wurtzite MnO (space group P63mc)
functional: derived from harmonic phonons (r2SCAN+U, with PBE+U's Born charges)
harmonic volumetric phonon heat capacity ρc_v at 298 K calculated with r²SCAN+U: 2.56 MJ/(m³·K)

LiNi2FeO4 (space group I4/mmm)
functional: derived from harmonic phonons (r2SCAN+U, with PBEsol+U's Born charges)
harmonic volumetric phonon heat capacity ρc_v at 298 K calculated with r²SCAN+U: 3.63 MJ/(m³·K)

layered LiCrO2 (space group R-3m)
functional: derived from harmonic phonons (r2SCAN+U, with PBEsol+U's Born charges)
harmonic volumetric phonon heat capacity ρc_v at 298 K calculated with r²SCAN+U: 3.46 MJ/(m³·K)

wolframite NiWO4
functional: derived from harmonic phonons (r2SCAN+U, with PBEsol+U's Born charges)
harmonic volumetric phonon heat capacity ρc_v at 298 K calculated with r²SCAN+U: 2.83 MJ/(m³·K)

Li2Ni2TiO5 (space group C2/m)
functional: derived from harmonic phonons (r2SCAN+U, with PBEsol+U's Born charges)
harmonic volumetric phonon heat capacity ρc_v at 298 K calculated with r²SCAN+U: 3.60 MJ/(m³·K)

spinel CoCr2O4
functional: derived from harmonic phonons (r2SCAN+U, with PBEsol+U's Born charges)
harmonic volumetric phonon heat capacity ρc_v at 298 K calculated with r²SCAN+U: 2.87 MJ/(m³·K)

Li2CrO2F (space group P-3m1)
functional: derived from harmonic phonons (r2SCAN+U, with PBEsol+U's Born charges)
harmonic volumetric phonon heat capacity ρc_v at 298 K calculated with r²SCAN+U: 3.68 MJ/(m³·K)

BeMnF4 (space group I-42m)
functional: derived from harmonic phonons (r2SCAN+U, with PBE+U+D3's Born charges)
harmonic volumetric phonon heat capacity ρc_v at 298 K calculated with r²SCAN+U: 3.04 MJ/(m³·K)